DFT results

pristine platinum (111) surface, one impact of a neutral 14.3 eV Xe atom, incident at 45° from the normal, on a line that passes 1.08 Å from Pt at the top and 1.87 Å from Pt at the top, slab at 0 K, depths below the host's highest atom, negative above it by r²SCAN molecular dynamics (remark: one trajectory, not a mean) -> PE gain (t = 315.3 fs) 3.05 eV
bare Si(100), with buckled dimers (p(2×2)), one impact of a neutral 12 eV He atom, incident along the normal, on a line that passes 1.79 Å from Si at the top and 0.84 Å from Si 1.4 Å below the top, slab at 0 K, depths below the host's highest atom, negative above it by r²SCAN molecular dynamics (remark: one trajectory, not a mean) -> PE gain (t = 18.8 fs) 5.27 eV, PE gain (t = 22.6 fs) 5.65 eV, PE gain (t = 28.7 fs) 5.99 eV, PE gain (t = 35.2 fs) 3.29 eV, PE gain (t = 41.9 fs) 1.85 eV, PE gain (t = 48.2 fs) 1.86 eV
bare m-HfO2(-111) surface, one impact of a neutral 15 eV Ar atom, incident along the normal, on a line that passes 0.80 Å from O 1.2 Å below the top and 1.59 Å from Hf 1.2 Å below the top, slab at 0 K, depths below the host's highest atom, negative above it by r²SCAN molecular dynamics (remark: the total energy wasn't well conserved; one trajectory, not a mean) -> PE gain (t = 227.7 fs) 5.35 eV
pristine tungsten (100) surface, one impact of a neutral 15 eV He atom, incident along the normal, on a line that passes 0.55 Å from W at the top and 1.49 Å from W 1.5 Å below the top, slab at 0 K, depths below the host's highest atom, negative above it by r²SCAN molecular dynamics (remark: one trajectory, not a mean) -> PE gain (t = 14.3 fs) 1.87 eV, PE gain (t = 17 fs) 1.09 eV, PE gain (t = 22 fs) 0.34 eV, PE gain (t = 27 fs) 0.21 eV, PE gain (t = 29.5 fs) 0.20 eV, PE gain (t = 34.5 fs) 0.22 eV